First-principles data

* BiFSe$_{2}$Sr (space group P4/nmm, #129): HSE06+D3 lattice constant a 4.128 angstrom, unit cell dimension c 14.63 angstrom, theoretical density 6.309 g/cm³, ⟨d$_{NN}$⟩ 2.636 angstrom, mean layer spacing 14.63 angstrom
* CGa$_{6}$Nb$_{10}$ (space group P$\bar{3}$1m, #162), substitutional titanium on the niobium site (TiNb) (site 1 of 3), 1 in 30: r2SCAN lattice constant a 7.741 angstrom, unit cell dimension c 5.256 angstrom, mean dopant-site bond length (CN = 8) 2.671 angstrom, relative variation of the volume per atom -0.306 %
* CrMn$_{4}$W (space group F$\bar{4}$3m, #216), substitutional molybdenum on the tungsten site (MoW), 1 in 4: PBEsol lattice constant a 6.504 angstrom, mean dopant-site bond length (CN = 16) 2.726 angstrom, relative variation of the volume per atom -0.050 %
* β-mercury sulfide: r2SCAN lattice constant a 5.938 angstrom; vs measured: a = 5.852 Å (β)
* Bi$_{2}$MnNiO$_{6}$ (space group P2$_{1}$/c, #14), substitutional tin on the bismuth site (SnBi), 1 in 8: HSE06 lattice constant a 5.318 angstrom, unit-cell parameter b 5.573 angstrom, unit cell dimension c 9.478 angstrom, mean dopant-site bond length (CN = 8) 2.331 angstrom, relative variation of the volume per atom 0.064 %
* CuSb$_{3}$Ti$_{2}$ (space group P$\bar{4}$m2, #115), substitutional tin on the antimony site (SnSb) (5-fold site), 1 in 12: r2SCAN lattice constant a 3.793 angstrom, unit cell dimension c 8.254 angstrom, mean dopant-site bond length (CN = 5) 2.909 angstrom, relative variation of the volume per atom 0.183 %
* AlCu$_{8}$ (space group I4/mmm, #139): r2SCAN lattice constant a 7.622 angstrom, unit cell dimension c 3.633 angstrom, theoretical density 8.425 g/cm³, ⟨d$_{NN}$⟩ 2.530 angstrom, min. internuclear distance 2.523 angstrom
* Cr4GeC2As (space group P-6m2): PBEsol lattice constant a 2.936 angstrom, unit cell dimension c 11.65 angstrom
* ScIn6GaN8 (space group C2/m): r2SCAN lattice constant a 21.27 angstrom, unit-cell parameter b 3.242 angstrom, unit cell dimension c 5.629 angstrom
* Ca$_{4}$NiO$_{6}$ (space group R$\bar{3}$c, #167), substitutional platinum on the nickel site (PtNi), 1 in 4: r2SCAN lattice constant a 9.149 angstrom, unit cell dimension c 11.11 angstrom, mean dopant-site bond length (CN = 6) 2.031 angstrom, relative variation of the volume per atom 1.569 %
* Zn$_{2}$SiO$_{4}$ (zinc silicate) (space group I$\bar{4}$2d, #122), substitutional arsenic on the zinc site (AsZn), 1 in 8: PBEsol lattice constant a 7.153 angstrom, unit cell dimension c 6.398 angstrom, mean dopant-site bond length (CN = 4) 2.197 angstrom, relative variation of the volume per atom 3.340 %
* Ag$_{2}$Cr$_{2}$Se$_{6}$Ti (space group P$\bar{3}$1m, #162): r2SCAN lattice constant a 6.367 angstrom, unit cell dimension c 6.619 angstrom, theoretical density 6.013 g/cm³, ⟨d$_{NN}$⟩ 2.610 angstrom, min. internuclear distance 2.558 angstrom
* FeNiO$_{6}$Sr$_{2}$ (space group Fm$\bar{3}$m, #225): r2SCAN lattice constant a 7.592 angstrom
* AsCu$_{4}$Ge$_{3}$La$_{2}$ (space group P4mm, #99), substitutional silicon on the germanium site (SiGe) (site 1 of 3), 1 in 9: r2SCAN lattice constant a 4.215 angstrom, unit cell dimension c 10.15 angstrom, mean dopant-site bond length (CN = 5) 2.395 angstrom, relative variation of the volume per atom -0.497 %
* double perovskite GeLa$_{2}$MgO$_{6}$, substitutional sodium on the lanthanum site (NaLa), 1 in 8: PBEsol lattice constant a 5.509 angstrom, unit cell dimension c 13.22 angstrom, mean dopant-site bond length (CN = 3) 2.485 angstrom, relative variation of the volume per atom -0.296 %
* La3Pd2Si2N3 (space group I4/mmm), Al substituting for Si, 1 in 10: r2SCAN lattice constant a 3.905 angstrom, unit cell dimension c 22.57 angstrom, average distance from the dopant site to its nearest neighbor 1.837 angstrom, relative variation of the volume per atom 0.286 %
* Co$_{5}$Ga$_{4}$Mg (space group P4/mmm, #123): PBEsol lattice constant a 2.865 angstrom, unit cell dimension c 14.35 angstrom, theoretical density 8.425 g/cm³, ⟨d$_{NN}$⟩ 2.447 angstrom, min. internuclear distance 2.398 angstrom
* Cd$_{3}$HgSe$_{2}$Te$_{2}$ (space group Amm2, #38), substitutional antimony on the tellurium site (SbTe), 1 in 8: r2SCAN lattice constant a 4.447 angstrom, unit-cell parameter b 8.964 angstrom, unit cell dimension c 12.85 angstrom, mean dopant-site bond length (CN = 4) 2.763 angstrom, relative variation of the volume per atom -0.196 %
* Ag$_{2}$GeTe$_{4}$Zn (space group I$\bar{4}$, #82), substitutional vanadium on the germanium site, 1 in 4: r2SCAN lattice constant a 6.338 angstrom, unit cell dimension c 12.13 angstrom, mean dopant-site bond length (CN = 4) 2.593 angstrom, relative variation of the volume per atom -0.308 %
* WVO4 (space group I41md), N substituting for O (next to 2 V and 1 W), 12.5% N: r2SCAN lattice constant a 6.627 angstrom, unit cell dimension c 5.707 angstrom, mean dopant-site bond length (CN = 3) 1.868 angstrom, relative variation of the volume per atom 0.460 %
* Ga3AlB4N8 (space group P3m1), Hg substituting for B (site 1 of 4), 6.25% Hg: r2SCAN lattice constant a 2.916 angstrom, unit cell dimension c 19.15 angstrom, mean dopant-site bond length (CN = 4) 2.086 angstrom, relative variation of the volume per atom 3.754 %
* Mg2TiIr5B2 (space group P4/mbm), Pt substituting for Ir (4-fold site), 1 in 20: r2SCAN lattice constant a 9.468 angstrom, unit cell dimension c 2.947 angstrom, mean dopant-site bond length (CN = 4) 2.262 angstrom, relative variation of the volume per atom 0.237 %
* BaBiO$_{6}$Pt (space group P312, #149): r2SCAN lattice constant a 5.447 angstrom, unit cell dimension c 5.763 angstrom
* Ca$_{2}$Ge$_{4}$NiPt$_{3}$ (space group P$\bar{4}$m2, #115): r2SCAN lattice constant a 4.270 angstrom, unit cell dimension c 10.03 angstrom
* PtZn$_{3}$ (space group Pm$\bar{3}$m, #221), substitutional copper on the platinum site (CuPt), 1 in 8: r2SCAN lattice constant a 3.813 angstrom, mean dopant-site bond length (CN = 12) 2.675 angstrom, relative variation of the volume per atom -0.616 %
* Mg$_{3}$N$_{2}$ (magnesium nitride) (space group P6$_{3}$/mmc, #194): HSE06 lattice constant a 3.454 angstrom, unit cell dimension c 12.06 angstrom, theoretical density 2.689 g/cm³, ⟨d$_{NN}$⟩ 2.064 angstrom, min. internuclear distance 1.994 angstrom; vs measured: Mg3N2 (Ia-3): density = 2.71 g/cm³ (specific gravity)
* RhRu$_{3}$Si$_{4}$Y$_{2}$ (space group P$\bar{4}$m2, #115): r2SCAN lattice constant a 4.132 angstrom, unit cell dimension c 9.651 angstrom
* HgZn2SSe2 (space group Pm), Ga substituting for Zn (site 2 of 4), 1 in 8: r2SCAN lattice constant a 7.030 angstrom, unit-cell parameter b 4.066 angstrom, unit cell dimension c 10.12 angstrom, mean dopant-site bond length (CN = 4) 2.438 angstrom, relative variation of the volume per atom 1.625 %
* Ir$_{5}$Ru$_{7}$ (space group P3m1, #156), substitutional palladium on the ruthenium site (PdRu) (site 3 of 7), 3.57% Pd: r2SCAN lattice constant a 2.719 angstrom, unit cell dimension c 25.91 angstrom, mean dopant-site bond length (CN = 12) 2.704 angstrom, relative variation of the volume per atom 0.193 %
* Ga$_{6}$InP$_{7}$ (space group P1, #1): r2SCAN lattice constant a 5.517 angstrom, unit-cell parameter b 6.751 angstrom, unit cell dimension c 8.722 angstrom
* Si$_{2}$TaZr$_{3}$ (space group Fmm2, #42): r2SCAN lattice constant a 5.237 angstrom, unit-cell parameter b 9.053 angstrom, unit cell dimension c 9.293 angstrom
* tetragonal barium tungstate, substitutional cadmium on the tungsten site (CdW), 1 in 8: r2SCAN lattice constant a 5.676 angstrom, unit cell dimension c 12.82 angstrom, mean dopant-site bond length (CN = 4) 2.143 angstrom, relative variation of the volume per atom 2.176 %